Simulation summary

Crystal  Space group  System  Method  Remark  Result
ordered MgGeP0.5Sb1.5  C2  -  r²SCAN  -  energy of formation -0.18 eV/atom
MgLaNO  Pmc2_1  -  HSE  -  calculated widest gap near the Fermi level 2.019 eV; calculated gap between filled and empty levels 2.019 eV
Sc6PtCu5  Cmmm  (010) surface, 13.6 Å film  HSE  -  density of states within about 0.2 eV of the Fermi level 0.548 states/eV per atom
Cs2InCrCl6 (cesium indium chromium chloride)  Fm-3m  -  MACE-MPA-0 (machine-learned potential)  not the ground state  energy of formation -1.58 eV/atom
V5W4Ru intermetallic  P4/mmm  (101) facet, 8.9 Å thick film  HSE12s+SOC  doubtful: it includes the strain energy of another functional's geometry  surface energy 3.76 J/m2
IrRh2Co4  C2/m  (100) surface, 4.2 Å film  HSE  -  density of states within about 0.2 eV of the Fermi level 0.340 states/eV per atom; spin polarisation near the Fermi level -8.71 %; largest spin moment on one atom 2.337 μB
Ag7Cu2  P-1  (100) surface, 9.3 Å film  HSE  -  calculated band gap 0.00 eV
Ti3Co2 intermetallic  P4/mmm  -  MEAM (force field)  without LO-TO splitting  top optical phonon 360 cm-1
ordered YTa0.5Nb0.5O4  Cm  Mo_{Ta}, 1 in every 4 substituted  r²SCAN  -  net spin moment of the cell 1 μB; largest spin moment on one atom 0.505 μB
Ba2AgSi (barium silver silicide)  R3m  -  HSEsol  -  calculated band gap 0.00 eV
anti-CdI2-type dititanium oxide  -  As_{Ti}, 1 in every 18 substituted  r²SCAN  -  lattice constant a 2.935 Å; lattice constant c 4.926 Å; mean distance from the doped site to its 3 nearest neighbours 2.481 Å; change in volume per atom 1.196 %
TaSn2S3Te2Se  Cm  -  PET-OMAD-S (machine-learned potential)  doubtful: it includes the strain energy of another functional's geometry  energy of mixing from TaSn2S3Se3 and TaSn2S3Te3 in the Cm structure -3.129 meV/atom
ScHfZr6  Amm2  V substituting for Hf, 1 in 4  HSE  -  substitution energy 1.29 eV
Sc2Se3  P21/m  (010) surface, 9.5 Å film  HSE03  -  electron affinity 4.12 eV
Pd8SbP2 (100) surface  C2/m  3.5 Å thick film  v2-sregTM  -  density of states within about 0.2 eV of the Fermi level 0.798 states/eV per atom
MoPt2Si3 (molybdenum platinum silicide)  Pmc2_1  Ir_{Pt} (10-fold site), 1 in every 8 substituted  optPBE-vdW  doubtful: it includes the strain energy of another functional's geometry  substitution energy -0.03 eV
V3Pd4 intermetallic  P6/mmm  neutral vanadium antisite on the palladium site (14-fold site), periodic cell with 28 atoms  r2SCAN-L  -  density of states within about 0.4 eV of the Fermi level 0.934 states/eV per atom
Fe5Co3Pt8 intermetallic  Pm  -  r²SCAN  -  lattice constant a 5.430 Å; lattice constant b 3.721 Å; lattice constant c 11.19 Å
TiNi4Cu3 intermetallic  I4/mmm  (100) facet, 3.6 Å thick film  EAM (force field)  -  surface energy 1.70 J/m2
LaYSbBi  R3m  -  WC  -  density of states within about 0.4 eV of the Fermi level 0.194 states/eV per atom
SrAs2Se2S2  P1  -  AM05  -  volume 27.9 Å³/atom
ordered CaPt2Ga1.5Al0.5  P-4m2  V_{Ca}^{0}, periodic cell with 30 atoms  GGA-PBEsol  -  density of states within about 0.4 eV of the Fermi level 0.406 states/eV per atom
La2NTe  P4/nmm  -  rMS-RPBEl  -  density of states within about 0.2 eV of the Fermi level 0.464 states/eV per atom
Pd3AuBi2Sb6 (palladium gold bismuth antimonide)  R-3  (0001) facet, 3.7 Å thick film  r²SCAN  -  work function 4.25 eV